Calculated properties

Crystal & Symmetry & Functional & Remark & Result & observed \\
\hline
gamma-cuprous iodide & - & GW (G0W0 from PBE) & - & calculated minimum direct band gap 2.124 eV & band gap 3.1 eV (zincblende) \\
Fe2Co3Ni3 & Pmmm & DFT (LDA) & - & density of states within about 0.2 eV of the Fermi energy 0.921 states/eV per atom; spin polarisation of the electronic states near the Fermi level -51.82 %; largest local spin magnetic moment μ_spin 2.618 μ_B & - \\
triclinic Sb₄SeTe₅ & P1 & DFT-r2SCAN & doubtful: it includes the strain energy of another functional's geometry & ΔEf -0.14 eV/atom & - \\
rhombohedral Pb₂ZrSnO₆ & R3m & DFT-PBEsol & - & calculated minimum direct band gap 2.936 eV & - \\